With PET-OMat-S (machine-learned potential), we obtain for BaSrTi2O6 (P4/mmm) (+1% uniaxial strain along [001]) a strain energy E_s of 0.883 meV/atom and a uniaxial stress σ (positive in tension) of 2.242 GPa.

Calculations on hexagonal Co6TiGe6 (P6/mmm, no. 191) (ε_biax = -3.6% in the (11-20) plane, all other strains zero) with CHGNet 0.3.0 (machine-learned potential) yield a strain energy E_s of 44.63 meV/atom and a half-trace of the in-plane stress tensor (compression negative) of -16.57 GPa.

With PET-MAD-S 1.6 (machine-learned potential), we obtain for monoclinic SnCdCu2O4 (C2/m, no. 12) (-1% isotropic strain within the (001) plane) a strain energy E_s of 2.011 meV/atom and a half-trace of the in-plane stress tensor (compression negative) of -2.333 GPa.

With Tersoff (force field), we obtain for monoclinic ordered Ge0.4Si0.6 (C2/m, no. 12) (+2% isotropic strain within the (001) plane) a strain energy E_s of 8.634 meV/atom and a half-trace of the in-plane stress tensor (compression negative) of 3.209 GPa.

Calculations on monoclinic ordered SnS0.25Se0.25Te0.5 (P2/m, no. 10) (ε_biax = +3% in the (001) plane, all other strains zero) with PET-OMAD-S (machine-learned potential) yield a strain energy E_s of 15.65 meV/atom and a half-trace of the in-plane stress tensor (compression negative) of 2.807 GPa.

With DFT (PBEsol), we obtain for AlN (-1.6% isotropic strain within the (10-10) plane) a strain energy E_s of 6.842 meV/atom and a half-trace of the in-plane stress tensor (compression negative) of -6.501 GPa.

Calculations on ZrPtS4 (P2/m) (-4.5% uniaxial strain along [010]) with PBE+D3(BJ) yield a strain energy E_s of 19.79 meV/atom and a uniaxial stress σ (positive in tension) of -7.116 GPa.

With PET-OMAD-S+D3(BJ) (machine-learned potential), we obtain for orthorhombic Ta2O5 (Pmm2, no. 25) (ε_biax = +3% in the (100) plane, all other strains zero) a strain energy E_s of 34.03 meV/atom and a half-trace of the in-plane stress tensor (compression negative) of 13.27 GPa.

Calculations on orthorhombic SnSi2Ge3 (Imm2, no. 44) (-1.2% isotropic strain within the (001) plane) with GFN1-xTB (tight binding) yield a strain energy E_s of 2.312 meV/atom and a half-trace of the in-plane stress tensor (compression negative) of -1.274 GPa.

Calculations on B2 RuTi (Pm-3m, no. 221) (+1.6% isotropic strain within the (110) plane) with SevenNet-l3i5 (machine-learned potential) yield a strain energy E_s of 6.444 meV/atom and a half-trace of the in-plane stress tensor (compression negative) of 4.332 GPa.

Calculations on tetragonal ordered In0.5Ga0.5N (P-4m2, no. 115) (strained +3.6% in shear between [110] and [001]) with DFT (PBEsol) yield a strain energy E_s of 5.652 meV/atom and a σ_shear of 3.781 GPa.

Calculations on cubic BN (F-43m, no. 216) (+2% isotropic strain within the (001) plane) with GFN1-xTB (tight binding) yield a strain energy E_s of 11.95 meV/atom and a half-trace of the in-plane stress tensor (compression negative) of 15.81 GPa.